Computed values

- (100)-(2×1) Si0.5Ge0.5 with a single H on each dimer atom, after trading 6.5 H per nm² for Cl, surface unit cell of 1.23 nm²: r2SCAN+rVV10 (remark: one random arrangement of the alloy; this method missed its lab check on level shifts) valence band edge of the top half of the slab, referenced to the vacuum level -6.29 eV, conduction band edge of the slab's upper half on the absolute (vacuum) scale -5.00 eV
- initially adsorbate-free monoclinic HfO2(001) (restructured, HF uptake of 11.4 molecules nm⁻²), surface unit cell of 1.05 nm²: r2SCAN+rVV10 (remark: a rebuilt layer, which a real surface needn't reach) valence band edge of the top half of the slab, referenced to the vacuum level -7.21 eV, conduction band edge of the slab's upper half on the absolute (vacuum) scale -2.23 eV
- hydroxylated anatase TiO2(001) [4.7 terminal OH nm⁻², 0.8 OH nm⁻² → Br], surface unit cell of 1.28 nm²: r2SCAN+rVV10 (remark: a rebuilt layer, which a real surface needn't reach) valence band edge of the top half of the slab, referenced to the vacuum level -7.88 eV, conduction band edge of the slab's upper half on the absolute (vacuum) scale -5.46 eV
- restructured amorphous SiO2 bearing OH groups, of which 1.4 per nm² have been replaced with fluorine, surface unit cell of 1.45 nm²: HSE06//r2SCAN+rVV10 (remark: one patch of a glass that a learned potential made) valence band edge of the top half of the slab, referenced to the vacuum level -9.31 eV, conduction band edge of the slab's upper half on the absolute (vacuum) scale -1.78 eV
- β-Si3N4(10-10) slab with 0.8 HF adsorbed per nm² of its initially bare face, surface unit cell of 1.32 nm²: r2SCAN+rVV10 (remark: a rebuilt layer, which a real surface needn't reach) valence band edge of the top half of the slab, referenced to the vacuum level -5.30 eV, conduction band edge of the slab's upper half on the absolute (vacuum) scale -3.19 eV
- restructured a-Al2O3 with F after adsorption of 3.6 HF molecules per nm², surface unit cell of 1.11 nm²: r2SCAN+rVV10 (remark: a rebuilt layer, which a real surface needn't reach; one patch of a glass that a learned potential made) valence band edge of the top half of the slab, referenced to the vacuum level -8.38 eV, conduction band edge of the slab's upper half on the absolute (vacuum) scale -2.93 eV
- formerly bare AlN(10-10) after exchanging 4.3 N per nm² for F at 3 F per N, surface unit cell of 0.93 nm²: r2SCAN+rVV10 (remark: a rebuilt layer, which a real surface needn't reach) valence band edge of the top half of the slab, referenced to the vacuum level -7.46 eV, conduction band edge of the slab's upper half on the absolute (vacuum) scale -3.19 eV
- (0001)-oriented GaN with OH (θ = 0.75) and H2O (θ = 0.25) on separate top Ga atoms, after F-for-OH substitution at an areal density of 8.6 × 10¹⁴ cm⁻², surface unit cell of 1.05 nm²: r2SCAN+rVV10 (remark: the polar slab has an unscreened field; the starting surface has a lower form) valence band edge of the top half of the slab, referenced to the vacuum level -8.27 eV, conduction band edge of the slab's upper half on the absolute (vacuum) scale -4.77 eV
- fluorinated rutile SnO2(110), with 4.7 terminal F and 4.7 bridging F per nm², after replacing 4.7 O per nm² by 2 F each, 1.29 nm² cell: r2SCAN+rVV10 (remark: a rebuilt layer, which a real surface needn't reach; sensitive to the slab's thickness) valence band edge of the top half of the slab, referenced to the vacuum level -10.56 eV, conduction band edge of the slab's upper half on the absolute (vacuum) scale -8.43 eV
- a rearranged form of bare β-Ga2O3(010), after adsorbing 7.3 HF per nm², 1.37 nm² cell: HSE06//r2SCAN+rVV10 (remark: a rebuilt layer, which a real surface needn't reach) valence band edge of the top half of the slab, referenced to the vacuum level -9.60 eV, conduction band edge of the slab's upper half on the absolute (vacuum) scale -3.99 eV
- unmodified (10-10) surface of B4-type (wurtzite) ZnO, surface unit cell of 1.34 nm²: r2SCAN+rVV10 valence band edge of the top half of the slab, referenced to the vacuum level -5.91 eV, conduction band edge of the slab's upper half on the absolute (vacuum) scale -4.65 eV
- restructured amorphous InGaZnO4 bearing OH groups, of which 3.4 per nm² have been replaced with fluorine, surface unit cell of 1.16 nm²: r2SCAN+rVV10 (remark: one patch of a glass that a learned potential made) valence band edge of the top half of the slab, referenced to the vacuum level -7.45 eV, conduction band edge of the slab's upper half on the absolute (vacuum) scale -5.16 eV